Calculated properties

compound & case & theory & remark & transition level above valence band of orthorhombic HfO2 (+2/+1) [eV] \\
\hline
interface-adjacent O vacancy for o-HfO2(100) on a-SiO2 & orthorhombic HfO2, 4.5 Å from interface 1, Hf CN = 3 & r2SCAN meta-GGA & one site in one model; a nearby site is lower; a lower state of another sort isn't counted; the same calculation in HSE06 missed its lab check & 2.98 \\